DFT results

| Compound | Case | Method | Remark | Barrier to jump into a neighbouring Ir vacancy [eV] |
|---|---|---|---|---|
| Ta on Ir's site in amorphous Ir45Ta55 | mean over sites | RPBE on r²SCAN geometries | not checked against measurements; a learned potential made the glass; some hops end in hardly any well; only 1 site gave a value; sites were chosen for an easy hop of the host's atom | 0.21 |
| V substituting for Ir in amorphous Ir₄₅Ta₅₅ | mean of the per-site values | RPBE on r²SCAN geometries | not checked against measurements; a learned potential made the glass; some hops end in hardly any well; only 2 sites gave a value; sites were chosen for an easy hop of the host's atom | 0.79 |